Simulation summary

Compound & Functional & Remark & Result \\
\hline
Ag diffusion along the Σ9 (221)[1-10] symmetric tilt grain boundary in fcc Cu & r2SCAN & this method missed its lab check; may depend on the cell's width & activation energy including any defect formation (along [1-10]) 0.82 eV; activation energy in the easiest direction minus the bulk's -0.98 eV; activation energy in the easiest direction minus the bulk's, plus the segregation energy -1.22 eV \\
bulk diffusion of H in Ru & RPBE & the same calculation in r2SCAN missed its lab check & activation energy including any defect formation 0.49 eV \\